First-principles data

rev-vdW-DF2 gives VSiCSn (R3m) a formation enthalpy of 0.6 eV atom⁻¹.
PBEsol predicts that HfNbMo2C2 (P3m1) has a formation enthalpy of -0.4 eV atom⁻¹.
MACE-MPA-0 (machine-learned potential) predicts that Pb$_{2}$SnSe$_{2}$Te (Immm, orthorhombic) has a formation enthalpy of -0.5 eV atom⁻¹.
SevenNet-l3i5 (machine-learned potential) gives CuSnO$_{2}$ (P4mm, tetragonal) (remark: doubtful: it includes the strain energy of another functional's geometry) a formation enthalpy of -0.8 eV atom⁻¹.